Compound & Space group & System & Theory & Remark & Result \\
\hline
NiPd & - & (11-20)-oriented film, ~8 Å thick & HSE03 & - & net magnetic moment 0.60 μB per atom \\
monoclinic AgGeLaTe$_3$ & P2$_1$/m, #11 & Br atom occupying a Te lattice site (next to 3 Ge and 2 La), substitution level 1/12 & r2SCAN+rVV10 & - & computed widest gap near the Fermi level 0.987 eV; computed gap between filled and empty levels 0.000 eV \\
PdSe$_3$Sn & - & Bi atom occupying a Se lattice site (next to 3 Pd) in a sheet, substitution level 1/12 & DFT-LDA & doubtful: the average over energy may be far from the value at the Fermi level itself, and can even change the other way & density of states within about 0.4 eV of the Fermi level 0.343 states/eV per atom \\
RhPtPd2Ga2 & - & (110) film, about 7 Å thick (on the ordered crystal's own axes) & HSE & - & density of states within about 0.2 eV of the Fermi level 0.386 states/eV per atom \\
monoclinic Pt$_3$SSe$_3$Te$_2$ & Cm, #8 & - & r²SCAN & - & density of states within about 0.2 eV of the Fermi level 0.278 states/eV per atom \\
monoclinic Br$_4$Cl$_2$RuTl$_2$ & C2/m, #12 & (110) surface plane, 22.6 Å slab & HSE & doubtful: this k-mesh is coarse for a metal & ionization potential 6.73 eV \\
orthorhombic ordered Hf$_{0.5}$Zr$_{0.5}$N & Pmmn, #59 & Na atom occupying a Hf lattice site, substitution level 1/8 & r²SCAN & - & density of states within about 0.4 eV of the Fermi level 0.247 states/eV per atom \\
Zr4BN2 & P21/m & - & r2SCAN+D3(BJ)-ATM & doubtful: the average over energy may be far from the value at the Fermi level itself, and can even change the other way & density of states within about 0.4 eV of the Fermi level 0.396 states/eV per atom \\